DFT results

Task: estimate the optB88-vdW//rev-vdW-DF2 result for the dissociation of adsorbed SiHF<sub>3</sub> into adsorbed SiHF<sub>2</sub> and adsorbed F on the Si-terminated (021) surface of C49-TiSi<sub>2</sub> (indexed with a < c < b) (remark: the same calculation in rev-vdW-DF2 missed its lab check).
Answer: energy barrier for the surface reaction from the adsorbed initial state 0.56 eV and E<sub>TS</sub> relative to the gas-phase reactant 0.29 eV

Q: What does DFT (r2SCAN) give for slip on (001) with slip vector [100] in Al<sub>2</sub>Pt (space group Fm-3m) (d = 1.48 Å between the atomic planes on either side of the cut)?
A: The magnitude of the slip vector is 5.906 Å.

Q: What does scalar-relativistic Hartree-Fock give for the Ni + Kr system (two neutral atoms in free space) (state: lowest found, energy reference: free atoms) (remark: not checked against measurements)?
A: The V(r = 0.6 Å) is 906.7 eV, the V(r = 0.7 Å) is 532.9 eV, the V(r = 0.8 Å) is 304.0 eV, the V(r = 0.9 Å) is 178.0 eV, the V(r = 1 Å) is 109.3 eV and the V(r = 1.1 Å) is 70.05 eV.

Task: estimate the PBEsol on rescaled r2SCAN geometries result for a freestanding 0.78-nm-diameter nanowire oriented along the [110] direction of RuSi (space group Pm-3m) (16-atom Ru<sub>8</sub>Si<sub>8</sub> repeat unit) (remark: not checked against measurements).
Answer: per-atom excess energy E<sub>exc</sub> vs. bulk (0 K) 1.063 eV atom⁻¹ and surface excess energy based on nominal area at 0 K 2.70 J/m2

Q: What does ωB97M-V/C-PCM//B3LYP-D4 give for aqueous Ga-Sb scission with H<sub>3</sub>PO<sub>4</sub> as the etching species (GaCl<sub>2</sub>(H<sub>2</sub>O)-SbH<sub>2</sub> cluster for GaSb) (microsolvated by 3 additional H2O, c(etchant) = 1 mol/L, direct path without an adduct) (remark: this method missed its lab check; a lower path may exist; the metal has fewer neighbors than in many solids, so may react far more easily than its film; the metal may hold too few waters; ωB97M-V's barriers on metals are below measured ones)?
A: The Gibbs free energy barrier at 25 °C (largest rise from the reactants or any preceding minimum, including off-path minima) is 130.7 kJ mol⁻¹ and the common logarithm of the transition-state theory (TST) rate per bond per second in 1 molar etchant at 25 °C is -10.1.

Q: What does hybrid DFT (HSE06) give for an interstitial C atom close to the interface between SiO<sub>2</sub> and 4H-SiC(11-20) (0.9 Å into the amorphous SiO2 from interface 1, bonded to 1 C + 1 O at charge +2, bonded to 1 O at charge -2) (remark: one site in one model; one charge is only metastable; includes a wider rearrangement of the stack; the defect moves or rebonds away from this site; not converged with the cell's size; its depth differs with its charge; this method missed its lab check; includes rebonding)?
A: The mass-weighted displacement ΔQ between charge states 0 and -1 is 7.3 amu^½ Å.

Q: What does RPBE//rev-vdW-DF2 give for Ti(CH<sub>3</sub>)<sub>2</sub>Cl<sub>2</sub>(ads) on Al<sub>3</sub>Ti(110) with Al termination (remark: the same calculation in rev-vdW-DF2 missed its lab check)?
A: The E<sub>form</sub> using solid Ti and CH<sub>4</sub>, HCl and H<sub>2</sub> gases as references is -1.69 eV.

Q: What does hybrid DFT (HSE06) give for substitutional hydrogen on the oxygen site in bixbyite In<sub>2</sub>O<sub>3</sub> (space group Ia-3) (chemical potentials referenced to the elemental phases) (remark: not checked against measurements)?
A: The defect formation energy at mid-gap is 1.98 eV, the defect charge state q (E<sub>F</sub> at midgap) is 1 e and the formation energy (charge +1, Fermi level at VBM) is 0.67 eV.

Q: What does DFT (PBEsol) give for the [1-210] step (for a miscut toward (10-10)) on the (10-11) surface of Ru (space group P6<sub>3</sub>/mmc) (vicinal surface: (30-32), unreconstructed, step height: one layer, terrace width: 13.4 Å, terrace termination: short d<sub>12</sub>, edge termination: lowest PBEsol energy, min. CN: 8 (Ru)) (remark: such dipoles came out smaller than the few measured ones)?
A: The dipole moment per step-edge period μ<sub>step</sub> (positive for a work function decrease) is 0.054 D.

Q: What does ωB97M-V//ωB97X-D3(BJ) give for gaseous InCl3(AsH3) (name: (arsine)trichloroindium) (remark: not checked against measurements)?
A: The VIE is 10.93 eV, the EA (vertical) is 0.43 eV, the adiabatic EA (anion relaxes to weakly associated fragments) is 2.01 eV and the vertical electron detachment energy of the weakly bound anionic fragment complex is 3.49 eV.

Q: What does RPBE//r2SCAN+rVV10 give for the reaction O-Hf(NMe2)3* + H2O → O-Hf(NMe2)2(OH)* + HNMe2 (co-reactant's ligand exchange; following O-H* + Hf(NMe2)4 → O-Hf(NMe2)3* + HNMe2; the grafted Hf is bonded to one O and one OH of the surface) on amorphous InGaZnO4 with 6.9 OH per nm² (1.16 nm² cell) (remark: not checked against measurements; one patch of a glass that a learned potential made; other bonds change too)?
A: The ΔE<sub>rxn</sub> from the separated reactants to the separated products is -1.10 eV, the reaction energy excluding product desorption (separated reactants to adsorbed products) is -0.81 eV and the desorption energy E<sub>des</sub> (gaseous product) is -0.29 eV.

Q: What does DFT (r2SCAN) give for an O atom (bonded to 1 In and 3 Zn; 2.58 Å from the defect) at an O vacancy holding one H (charge +1; as H on metal; the missing O was bonded to 3 In and 1 Zn; nearest metals Zn at 2.2 Å, In at 2.2 Å, In at 2.3 Å, In at 2.3 Å and Zn at 3.4 Å) in amorphous In-Zn oxide (In:Zn = 2:1) (remark: such values missed their lab check; a learned potential made the glass)?
A: The ¹⁷O quadrupolar coupling constant C_Q is 1.89 MHz and the asymmetry parameter η of the electric field gradient tensor is 0.86.